First-principles data

DFT-HSE06 predicts that Co6Sn5Al (space group Cmmm) (spins ferromagnetic) (remark: doubtful: it relaxed to a cell whose proportions differ from the given one's by over 8%) has a DOS within ~0.4 eV of E_F of 0.198 states/eV per atom, a spin polarization ratio near the Fermi energy of 12.87 % and a highest spin moment of any atom of 1.261 μB.
MS-PBEl gives tetragonal Ca2ScO3F (space group P4/nmm, no. 129) an average volume per atom of 14.4 Å³ per atom.